Formula, Symmetry, System, Functional, Result
Al1 Ta1 Ti1 W1 (110), #99, 4.6 Å film, DFT-r2SCAN, density of states within about 0.2 eV of the Fermi energy 1.073 states/eV per atom
Ca1 I6 Rb1 V1, #149, -, DFT-r2SCAN, density of states within about 0.4 eV of the Fermi energy 0.419 states/eV per atom; spin polarization near the Fermi level 93.63 %; highest spin moment of any atom 2.080 μ_B
hexagonal digallium trisulfide, -, "Cu on the Ga site (CuGa) (site 1 of 2), 1 in 12", DFT-r2SCAN, ΔE_sub 2.36 eV
ZrNi4In, F-43m, -, r2SCAN+rVV10, density of states within about 0.4 eV of the Fermi energy 0.791 states/eV per atom